DFT results

Task: estimate the rVV10 result for a neutral O vacancy in ReOCl4 [I4] (30-atom cell) (remark: doubtful: the moment doesn't fit the electron count, so bands are partly filled on this k-mesh).
Answer: theoretical width of the largest electronic gap close to EF 0.572 eV and theoretical energy gap between occupied and unoccupied states 0.000 eV

Experimentally, undoped Si (phase not stated) has a band gap of 1.17 eV (indirect, X valley).
Task: estimate the HSE06 hybrid DFT result for neutral interstitial O (O_i) in elemental silicon [C2/m] (supercell of 54 atoms).
Answer: theoretical width of the largest electronic gap close to EF 1.180 eV and theoretical energy gap between occupied and unoccupied states 1.180 eV

Q: What does PBEsol+SOC give for macedonite (lead(II) titanate)?
A: The theoretical width of the largest electronic gap close to EF is 1.688 eV and the theoretical energy gap between occupied and unoccupied states is 1.688 eV.

Task: estimate the HSE06 hybrid DFT result for the neutral Al self-interstitial (Al_i) in In3Al3PAs5 [P1] (supercell of 36 atoms).
Answer: theoretical width of the largest electronic gap close to EF 0.721 eV and theoretical energy gap between occupied and unoccupied states 0.000 eV

Task: estimate the HSE06 hybrid DFT result for a neutral Te monovacancy (VTe) (site 3 of 5) in Sn2Ge4SeTe5 [P1] (supercell of 24 atoms).
Answer: theoretical width of the largest electronic gap close to EF 0.230 eV and theoretical energy gap between occupied and unoccupied states 0.000 eV

In experiments on undoped ZnTe (F-43m), the band gap is 2.3 eV (300 K).
Task: estimate the vdW-DF3-opt2 result for a neutral Te monovacancy (VTe) in zinc telluride [R-3m] (supercell of 28 atoms).
Answer: theoretical width of the largest electronic gap close to EF 0.943 eV and theoretical energy gap between occupied and unoccupied states 0.943 eV

Task: estimate the HSE06 hybrid DFT result for a P-on-Se substitution (PSe) (site 1 of 2) in Mg3Se2Te [Cc] (substituted fraction x = 1/16).
Answer: theoretical width of the largest electronic gap close to EF 1.941 eV, theoretical energy gap between occupied and unoccupied states 1.056 eV, total spin magnetic moment of the cell 1 Bohr magnetons and largest atomic spin magnetic moment 0.476 Bohr magnetons

Task: estimate the HSE06 hybrid DFT result for monoclinic Ba2CoSi2O7.
Answer: theoretical width of the largest electronic gap close to EF 4.534 eV, theoretical energy gap between occupied and unoccupied states 4.534 eV and largest atomic spin magnetic moment 2.617 Bohr magnetons

Task: estimate the r2SCAN+D3(BJ) result for a neutral Mg monovacancy (VMg) (6-fold site) in SrMg5Bi4 [P-3m1] (supercell of 40 atoms).
Answer: theoretical width of the largest electronic gap close to EF 0.598 eV and theoretical energy gap between occupied and unoccupied states 0.000 eV

Q: What does DFT (PBEsol) give for Se substituting for O (4-fold site) in LuBi3O6 [R-3] (1 in 24)?
A: The theoretical width of the largest electronic gap close to EF is 1.971 eV and the theoretical energy gap between occupied and unoccupied states is 1.971 eV.

Task: estimate the DD-RSH-CAM result for Se substituting for S in Ca2SCl2 [R-3m] (1 in 7).
Answer: theoretical width of the largest electronic gap close to EF 6.064 eV and theoretical energy gap between occupied and unoccupied states 6.064 eV

Q: What does HSE06+D3(BJ) give for neutral Se on the Ge site (SeGe) in SnGeS2Se2 [P3m1] (supercell of 24 atoms)?
A: The theoretical width of the largest electronic gap close to EF is 0.961 eV and the theoretical energy gap between occupied and unoccupied states is 0.961 eV.